r²SCAN run on Au2Al2Sn [P63/mmc, No. 194] finished: enthalpy of formation = -0.3 eV per atom
r²SCAN run on BaCo2In9 [P6/mmm, No. 191] finished: enthalpy of formation = -0.2 eV per atom